DFT results

| Crystal | Theory | Distance to the nearest Co atom (at its lowest site) [Å] | Height above the clean surface's outermost atom (at its lowest site) [Å] | Bader charge (at its lowest site) [e] | Magnitude of its Hirshfeld spin moment (at its lowest site) [μB] | Energy in the hcp hollow less that in the fcc hollow [eV] |
|---|---|---|---|---|---|---|
| single Ir adatom on 3% biaxially tensile-strained Co(0001) | RPBE | 2.36 | 1.78 | -0.49 | 1.46 | -0.131 |